Calculated properties

When a short-circuited ZrN(110)/Hf0.5Zr0.5O2(001)/ZrN(110) capacitor with a ferroelectric Pca2_1 film (8 cation planes thick, ordered alloy, rock-salt ZrN strained to fit the film, abrupt single-domain model, polarization counted from cubic fluorite) is calculated with RPBE on r²SCAN+rVV10 geometries (remark: not checked against measurements; the electrode is strained by up to 6.4%; an electrode reconstructed), the internal electric field along the film normal (positive along the polarization) is -1.3 MV/cm. We ran PBEsol on r²SCAN+rVV10 geometries on a hexagonal wurtzite Al0.86Sc0.14N(0001) slab between the N-terminated (111) surfaces of two VN electrodes shorted together (8 cation planes thick, ordered alloy with zigzag chains of the rarer cation, rock-salt VN strained to fit the film, abrupt single-domain model) (remark: not checked against measurements; an electrode reconstructed) and found that its internal electric field along the film normal (positive along the polarization) is 0.8 MV/cm. When (0001)-oriented wurtzite Al0.67Sc0.33N between shorted (110)-oriented molybdenum electrodes (8 cation planes thick, ordered alloy with zigzag chains of the rarer cation, bcc Mo strained to fit the film, abrupt single-domain model, with Ta in place of the metal of the electrode's first plane at its top interface, polarized away from the top interface) is calculated with PBEsol on r²SCAN+rVV10 geometries (remark: not checked against measurements), the internal electric field along the film normal (positive along the polarization) is 3.7 MV/cm. When a shorted capacitor of polar (Pca21) Hf0.5Zr0.5O2 (001) on Ti-ended TiN(111) and under Nb-ended NbN(111) (8 cation planes thick, ordered alloy, rock-salt TiN and rock-salt NbN strained to fit the film, abrupt single-domain model, polarization counted from cubic fluorite, polarized toward the top interface) is calculated with PBEsol on r²SCAN+rVV10 geometries (remark: not checked against measurements; an electrode reconstructed; a band edge may be pinned at the Fermi level), the internal electric field along the film normal (positive along the polarization) is -2.3 MV/cm. We ran TASK on r²SCAN+rVV10 geometries on a shorted capacitor of tetragonal (P4mm) PbTiO3 (001) between Ru-ended RuAl(001) electrodes (16 cation planes thick, ending in TiO2 below and PbO above, CsCl-type RuAl strained to fit the film, abrupt single-domain model, polarized toward the top interface) (remark: not checked against measurements; the electrode is strained by up to 8.0%) and found that its internal electric field along the film normal (positive along the polarization) is -1.1 MV/cm. We ran r²SCAN+rVV10 on a short-circuited NiSi2(001)/ZrO2(001)/NiSi2(001) capacitor with a ferroelectric Pca2_1 film and Ni-terminated electrodes (8 cation planes thick, fluorite-type NiSi2 strained to fit the film, abrupt single-domain model, polarization counted from cubic fluorite) (remark: not checked against measurements; the electrode is strained by up to 5.8%) and found that its internal electric field along the film normal (positive along the polarization) is 3.2 MV/cm. When a metal–ferroelectric–metal stack (P4mm PbTiO3 (001) film, VN (001) electrodes, short-circuited) (16 cation planes thick, ending in TiO2 below and PbO above, rock-salt VN strained to fit the film, abrupt single-domain model, polarized toward the top interface) is calculated with PBEsol on r²SCAN+rVV10 geometries (remark: not checked against measurements; the electrode is strained by up to 5.3%; sensitive to spin; carriers spilled into the film in r2SCAN+rVV10, so barriers and fields reflect a pinned band edge, not the interface), the internal electric field along the film normal (positive along the polarization) is -0.5 MV/cm. We ran r²SCAN+rVV10 on a wurtzite Zn0.67Mg0.33O(0001) capacitor with Zr-terminated ZrB2(0001) electrodes under short-circuit boundary conditions (8 cation planes thick, ordered alloy with zigzag chains of the rarer cation, AlB2-type ZrB2 strained to fit the film, single domain) (remark: not checked against measurements; an interface reacted; sensitive to the k-mesh; carriers spilled into the film in r2SCAN+rVV10, so barriers and fields reflect a pinned band edge, not the interface) and found that its internal electric field along the film normal (positive along the polarization) is 5.6 MV/cm.